Simulation summary

LaSi4Y2 (No. 71) | r²SCAN | color coordinate L* 75 | a* (CIELAB colour) 1 | b* 9 | C* (CIELAB color) 9
AgHfZn (No. 129) | r²SCAN | color coordinate L* 81 | a* (CIELAB colour) -2 | b* -4 | C* (CIELAB color) 4
Pd6Cu2Sb (C2/m) | r²SCAN | color coordinate L* 82 | a* (CIELAB colour) 1 | b* 8 | C* (CIELAB color) 8
Eu3CdO (Pm-3m) | r²SCAN+rVV10 | color coordinate L* 70 | a* (CIELAB colour) -2 | b* 1 | C* (CIELAB color) 2